Calculated properties

* Zn3CdSSe3 [P3m1]: r²SCAN+D4 cell volume per atom 23.1 Å3/atom
* CsNa2RhCl6 [R-3]: vdW-DF3-opt2 cell volume per atom 30.0 Å3/atom